DFT results

[DFT-HSE06] β-gallia (C2/m, No. 12), gallium-site platinum (PtGa), charge 0, spin 1/2, on the Ga site with 6 O at a mean 2.00 Å, about C1 symmetry, nucleus: Pt with 6 O at 2.01 to 2.29 Å, part of the defect and with the most spin (remark: transition-metal guests' couplings missed their lab check; much of the isotropic part may be the PAW potential's error; the orbital term is left out, and may be large): isotropic hfcc for ¹⁹⁵Pt = 62.5 MHz
[PBEsol on HSE06 geometries] alpha-aluminium oxide, aluminum-site platinum (PtAl), charge +2, spin 1/2, about C1 symmetry, nucleus: Pt with 6 O at 1.90 to 1.98 Å, part of the defect and with the most spin (remark: transition-metal guests' couplings missed their lab check; much of the isotropic part may be the PAW potential's error; the orbital term is left out, and may be large): isotropic hfcc for ¹⁹⁵Pt = -452 MHz